DFT results

When Si: the Si(001) surface with 1 B, 1 Cl and 2 Si added, structure 1c4535 is calculated with r2SCAN meta-GGA, the energy relative to the initial configuration is -0.46 eV.